When MoO2Br2 adsorbed on a full inhibitor layer of bis(dimethylamino)dimethylsilane (bound by SiMe2(NMe2)2 → SiC4H12N* + C2H6N*; 1.3 per nm²) on clean (110) facet of W (supercell area 1.48 nm², p_gas = 10 Pa) is calculated with transition-state theory on optB88-vdW//r2SCAN+rVV10 (remark: not checked against measurements; with estimated vibrations), the log10(equilibrium coverage) of the molecularly adsorbed species at 400 °C, as a fraction of sites and with reactions neglected is -7.8.